DFT results

SiC (P63mc), recoiling C atom, 4H polytype, on one of the polytype's inequivalent sites, bonded to 4 Si, 192-atom cell at 0 K, kicked about 3° off [000-1], 3° from pointing at a bonded neighbour, on a line that passes 0.1 Å from the Si atom 1.9 Å ahead / r²SCAN molecular dynamics (remark: not checked against measurements) / energy stored in the relaxed damage (after a recoil of 106 eV): 21.48 eV
baddeleyite (zirconia), Hf replacing Zr paired with Y replacing Zr, charge +1, spin 1, about C1 symmetry, nucleus: Zr with 7 O at 2.09 to 2.18 Å, 2.18 Å from the atom with the most spin / hybrid DFT (HSE06) (remark: the isotropic part is numerically unsure by about 3 MHz; the isotropic part lacks core polarization) / principal ⁹¹Zr hyperfine value (smallest in size): 11.8 MHz / principal ⁹¹Zr hyperfine value (middle in size): 12.1 MHz / principal ⁹¹Zr hyperfine value (largest in size): 12.6 MHz